Simulation summary

formula; system; method; remark; minimum incident H ion energy to transfer the threshold displacement energy (any surviving defect) [eV]; minimum incident He ion energy to transfer the threshold displacement energy (any surviving defect) [eV]; minimum incident B ion energy to transfer the threshold displacement energy (any surviving defect) [eV]; minimum incident F ion energy to transfer the threshold displacement energy (any surviving defect) [eV]; minimum incident Ar ion energy to transfer the threshold displacement energy (any surviving defect) [eV]; minimum incident As ion energy to transfer the threshold displacement energy (any surviving defect) [eV]
tungsten disulfide; primary W recoil, 2H phase, S coordination 6, 150 atoms, 0 K, r2SCAN+rVV10 a and c, recoil ~3° from the direction opposite one bond, 42° from the nearest bond, polar angle 47° from c, impact parameter 1.3 Å relative to the S atom 3.8 Å ahead; r²SCAN molecular dynamics; "not checked against measurements; from the kinematics of one head-on collision with a free atom"; 908; 236; 93.9; 58.0; 33.6; 23.9
molybdenum disulfide; primary S recoil, 2H, atom with 3 Mo neighbours, 150-atom supercell, 0 K, lattice constants from r2SCAN+rVV10, PKA direction ≈3° from [0001], 47° from the direction to a bonded neighbour, path passing 0.2 Å from the S atom 3.1 Å along it; r²SCAN molecular dynamics; "not checked against measurements; from the kinematics of one head-on collision with a free atom"; 263; 78.8; 41.2; 33.3; 31.5; 37.0